We ran LDA on a Zn-for-In substitution in V₄InC₂Sb [P6̄m2] (1 in 4) (remark: doubtful: it includes the strain energy of another functional's geometry) and found that its substitution energy is 0.23 eV. We ran HSE06 on a W-for-Ta substitution in K₃TaSe₂Po₂ [Fmm2] (1 in 4) and found that its computed gap between filled and empty levels is 0.993 eV, its net spin moment of the cell is 1 μB and its largest spin moment on one atom is 0.738 μB. We ran optPBE-vdW on a neutral Ge vacancy in Sc₆Ge₂PS₃ [C2/m] (36-atom cell, from the pure elements) (remark: doubtful: it includes the strain energy of another functional's geometry) and found that its formation energy is 1.98 eV. When Sn7Ge3Si4 [Cm] is calculated with r2SCAN, the density of states within about 0.4 eV of the Fermi level is 0.139 states/eV per atom.